{"compound": "Ba2PdPt4As3", "space_group": "P-4m2", "method": "r2SCAN meta-GGA", "arsenic 4s occupation number per atom": 1.7, "centroid of the occupied As 4s PDOS (EF = 0) [eV]": -11.56, "arsenic 4p occupation number per atom": 3.7, "centroid of the occupied As 4p PDOS (EF = 0) [eV]": -4.07}
{"compound": "GdBi2O4At", "space_group": "P4/mmm", "method": "r2SCAN meta-GGA", "gadolinium 5d occupation number per atom": 1.1, "normalized first moment of the occupied Gd 5d projected density of states about the VBM [eV]": -3.85, "gadolinium 4f occupation number per atom": 7.1, "normalized first moment of the occupied Gd 4f projected density of states about the VBM [eV]": -3.47, "bismuth 6s occupation number per atom": 1.7, "normalized first moment of the occupied Bi 6s projected density of states about the VBM [eV]": -9.32}
{"compound": "YRuGa2", "space_group": "P2_1/m", "method": "r2SCAN meta-GGA", "yttrium 4d occupation number per atom": 2.0, "centroid of the occupied Y 4d PDOS (EF = 0) [eV]": -2.49, "ruthenium 4d occupation number per atom": 7.5, "centroid of the occupied Ru 4d PDOS (EF = 0) [eV]": -2.07, "gallium 4s occupation number per atom": 1.0, "centroid of the occupied Ga 4s PDOS (EF = 0) [eV]": -6.80}
{"compound": "Cs2HgIn2Br6", "space_group": "P-1", "method": "r²SCAN+rVV10", "cesium 5p occupation number per atom": 6.0, "normalized first moment of the occupied Cs 5p projected density of states about the VBM [eV]": -7.28, "mercury 5d occupation number per atom": 10, "normalized first moment of the occupied Hg 5d projected density of states about the VBM [eV]": -4.23, "indium 5s occupation number per atom": 1.1, "normalized first moment of the occupied In 5s projected density of states about the VBM [eV]": -4.83}
{"compound": "BaNi5P3", "space_group": "Cmcm", "method": "r2SCAN meta-GGA", "barium 5p occupation number per atom": 6.0, "centroid of the occupied Ba 5p PDOS (EF = 0) [eV]": -13.15, "nickel 3d occupation number per atom": 8.9, "centroid of the occupied Ni 3d PDOS (EF = 0) [eV]": -2.33, "phosphorus 3p occupation number per atom": 4.0, "centroid of the occupied P 3p PDOS (EF = 0) [eV]": -4.83}
{"compound": "Ba6AlSb2", "space_group": "P-62m", "method": "r²SCAN+rVV10", "antimony 5p occupation number per atom": 4.9, "centroid of the occupied Sb 5p PDOS (EF = 0) [eV]": -2.39}
{"compound": "NbV6Ru5", "space_group": "Cmmm", "method": "r2SCAN meta-GGA", "niobium 4d occupation number per atom": 4.5, "centroid of the occupied Nb 4d PDOS (EF = 0) [eV]": -2.54, "vanadium 3d occupation number per atom": 3.8, "centroid of the occupied V 3d PDOS (EF = 0) [eV]": -2.59, "ruthenium 4d occupation number per atom": 7.3, "centroid of the occupied Ru 4d PDOS (EF = 0) [eV]": -3.53}
{"compound": "Y2PdGa", "space_group": "Amm2", "method": "r2SCAN meta-GGA", "yttrium 4d occupation number per atom": 1.9, "centroid of the occupied Y 4d PDOS (EF = 0) [eV]": -1.86, "palladium 4d occupation number per atom": 9.2, "centroid of the occupied Pd 4d PDOS (EF = 0) [eV]": -3.33, "gallium 4s occupation number per atom": 1.2, "centroid of the occupied Ga 4s PDOS (EF = 0) [eV]": -6.30}
{"compound": "Tb2Cu(SO4)2(TeO3)2", "space_group": "P-1", "method": "r²SCAN+U", "tellurium 5p occupation number per atom": 1.9, "normalized first moment of the occupied Te 5p projected density of states about the VBM [eV]": -3.95, "sulfur 3p occupation number per atom": 1.2, "normalized first moment of the occupied S 3p projected density of states about the VBM [eV]": -6.53, "oxygen 2p occupation number per atom": 4.9, "normalized first moment of the occupied O 2p projected density of states about the VBM [eV]": -2.87}
{"compound": "Sc5GeSb2", "space_group": "Pnma", "method": "r2SCAN meta-GGA", "antimony 5s occupation number per atom": 1.6, "centroid of the occupied Sb 5s PDOS (EF = 0) [eV]": -10.09, "antimony 5p occupation number per atom": 4.0, "centroid of the occupied Sb 5p PDOS (EF = 0) [eV]": -3.32}
{"compound": "Mn2FeV3(PO4)6", "space_group": "P1", "method": "r²SCAN+U", "manganese 3d occupation number per atom": 5.1, "normalized first moment of the occupied Mn 3d projected density of states about the VBM [eV]": -3.09, "iron 3d occupation number per atom": 5.6, "normalized first moment of the occupied Fe 3d projected density of states about the VBM [eV]": -7.12, "vanadium 3d occupation number per atom": 2.9, "normalized first moment of the occupied V 3d projected density of states about the VBM [eV]": -3.75}
{"compound": "Au3AlBi2", "space_group": "Pm", "method": "r2SCAN meta-GGA", "gold 5d occupation number per atom": 9.6, "centroid of the occupied Au 5d PDOS (EF = 0) [eV]": -4.98, "aluminum 3p occupation number per atom": 2.2, "centroid of the occupied Al 3p PDOS (EF = 0) [eV]": -4.10, "bismuth 6s occupation number per atom": 1.9, "centroid of the occupied Bi 6s PDOS (EF = 0) [eV]": -10.91}